We ran LDA on rhombohedral HgMg₃S₄ (space group R3m, No. 160) and found that its directionally averaged hole effective mass (harmonic mean) is 0.418 mₑ.
When rhombohedral AuSiAs (space group R3m, No. 160) is calculated with r2SCAN (remark: doubtful), the directionally averaged hole effective mass (harmonic mean) is 0.260 mₑ.
We ran LDA on orthorhombic CsNa₅H₄F₂ (space group Cmmm, No. 65) and found that its directionally averaged hole effective mass (harmonic mean) is 0.901 mₑ.
When tetragonal AgPN₂ (space group I-42d, No. 122) is calculated with LDA, the directionally averaged hole effective mass (harmonic mean) is 1.295 mₑ, the Hill shear modulus is 86.97 GPa, the E_VRH is 230.1 GPa, the elastic constant C11 is 317.7 GPa and the elastic constant C12 is 149.9 GPa.
When monoclinic PtSiO₃ (space group C2/m, No. 12) is calculated with PBEsol (remark: doubtful), the directionally averaged hole effective mass (harmonic mean) is 2.592 mₑ.
When monoclinic Rb₂SnCl₂Br₄ (space group C2/m, No. 12) is calculated with mTASK (remark: doubtful), the directionally averaged hole effective mass (harmonic mean) is 1.399 mₑ.
When tetragonal Na₂ZnSnS₄ (space group I-42m, No. 121) is calculated with r2SCAN+D3(BJ)+SOC, the directionally averaged hole effective mass (harmonic mean) is 1.552 mₑ.
We ran r2SCAN on monoclinic Sr₅N₂S₂ (space group C2/m, No. 12) and found that its directionally averaged hole effective mass (harmonic mean) is 2.302 mₑ.
When orthorhombic BeCdSSe (space group Pmm2, No. 25) is calculated with vdW-DF3-opt1, the directionally averaged hole effective mass (harmonic mean) is 0.350 mₑ.
We ran PBEsol on tetragonal LiYS₂ (space group I-42d, No. 122) (remark: doubtful) and found that its directionally averaged hole effective mass (harmonic mean) is 2.094 mₑ.
We ran PBEsol on orthorhombic MgZn₆O₇ (space group Imm2, No. 44) and found that its directionally averaged hole effective mass (harmonic mean) is 0.541 mₑ, its Hill shear modulus is 40.40 GPa, its E_VRH is 110.6 GPa, its Hill-averaged Poisson ratio is 0.369, its longitudinal sound velocity vl (polycrystalline) is 6.048 km/s and its shear sound speed (polycrystalline) is 2.755 km/s.
We ran LDA+SOC on tetragonal K₂BaS₂ (space group I4/mmm, No. 139) and found that its directionally averaged hole effective mass (harmonic mean) is 6.329 mₑ.
We ran PBEsol on trigonal InAlWO₆ (space group P-31c, No. 163) and found that its directionally averaged hole effective mass (harmonic mean) is 1.747 mₑ, its Hill shear modulus is 82.90 GPa, its E_VRH is 215.0 GPa, its elastic constant C11 is 339.3 GPa and its elastic constant C12 is 143.0 GPa.
We ran GLLB-SC on CaMg2Sb2 (space group P-3m1) and found that its directionally averaged hole effective mass (harmonic mean) is 0.266 mₑ.
When tetragonal BeCdGe₂As₄ (space group I-4, No. 82) is calculated with PBEsol, the directionally averaged hole effective mass (harmonic mean) is 0.083 mₑ, the Hill shear modulus is 38.41 GPa, the E_VRH is 96.80 GPa, the elastic constant C11 is 102.1 GPa and the elastic constant C12 is 49.46 GPa.
We ran LDA on GaZrCN (space group R3m) (remark: doubtful) and found that its directionally averaged hole effective mass (harmonic mean) is 0.317 mₑ.
We ran r2SCAN on orthorhombic HfSnS₂Se₂ (space group Imm2, No. 44) and found that its directionally averaged hole effective mass (harmonic mean) is 0.321 mₑ.
We ran rVV10 on trigonal Ge₂IBr₃ (space group P-3m1, No. 164) (remark: doubtful) and found that its directionally averaged hole effective mass (harmonic mean) is 0.974 mₑ.
We ran WC on tetragonal Cs₂ScCl₅ (space group P4/mmm, No. 123) (remark: doubtful) and found that its directionally averaged hole effective mass (harmonic mean) is 1.681 mₑ.
We ran r2SCAN on triclinic Mo₃WS₁₂ (space group P1, No. 1) and found that its directionally averaged hole effective mass (harmonic mean) is 2.237 mₑ.
We ran r2SCAN on orthorhombic HgZn₅S₆ (space group C222, No. 21) and found that its directionally averaged hole effective mass (harmonic mean) is 0.409 mₑ.
When monoclinic AgSeO₃ (space group P2₁/m, No. 11) is calculated with mBEEF (remark: doubtful), the directionally averaged hole effective mass (harmonic mean) is 2.829 mₑ.
We ran PBEsol on Mg3BiClI2 (space group Pm) and found that its directionally averaged hole effective mass (harmonic mean) is 0.281 mₑ, its Hill shear modulus is 5.29 GPa, its E_VRH is 14.34 GPa, its Hill-averaged Poisson ratio is 0.356 and its longitudinal sound velocity vl (polycrystalline) is 2.524 km/s.
When rhombohedral Be₃CdZn₃Se₇ (space group R3m, No. 160) is calculated with r2SCAN, the directionally averaged hole effective mass (harmonic mean) is 0.577 mₑ.
We ran LDA on Ga2ScAsS3 (space group Cm) (remark: doubtful) and found that its directionally averaged hole effective mass (harmonic mean) is 0.887 mₑ.
We ran PBEsol on trigonal Pb₃Ga₃Ge₂SbO₁₄ (space group P321, No. 150) and found that its directionally averaged hole effective mass (harmonic mean) is 1.629 mₑ, its Hill shear modulus is 38.01 GPa, its E_VRH is 101.7 GPa, its elastic constant C11 is 143.6 GPa and its elastic constant C12 is 77.82 GPa.
When orthorhombic RbCsNa₂SeS (space group Imm2, No. 44) is calculated with r2SCAN+SOC, the directionally averaged hole effective mass (harmonic mean) is 1.235 mₑ.
When tetragonal MgBeSi₂As₄ (space group I-4, No. 82) is calculated with PBEsol, the directionally averaged hole effective mass (harmonic mean) is 0.252 mₑ, the Hill shear modulus is 38.22 GPa, the E_VRH is 97.30 GPa, the frequency of the highest optical mode at Γ in the computed cell is 479.1 cm⁻¹, the energy of mixing ΔE_mix (reference states: MgSiAs₂ and BeSiAs₂, both in space group I-42d) is 45.49 meV/atom and the Hill-averaged Poisson ratio is 0.273.
We ran r2SCAN+rVV10 on monoclinic Mg₂Nb₂Se₇ (space group C2/m, No. 12) and found that its directionally averaged hole effective mass (harmonic mean) is 0.466 mₑ.
When cubic CsK₂P (space group Fm-3m, No. 225) is calculated with r2SCAN (remark: doubtful), the directionally averaged hole effective mass (harmonic mean) is 0.978 mₑ.
When HgMg3TeSe3 (space group R3m) is calculated with LAK (remark: doubtful), the directionally averaged hole effective mass (harmonic mean) is 0.410 mₑ.
We ran PBEsol on orthorhombic MgCd₂Zn₂S₅ (space group Imm2, No. 44) and found that its directionally averaged hole effective mass (harmonic mean) is 0.452 mₑ, its Hill shear modulus is 22.55 GPa, its E_VRH is 60.80 GPa, its Hill-averaged Poisson ratio is 0.348 and its longitudinal sound velocity vl (polycrystalline) is 4.868 km/s.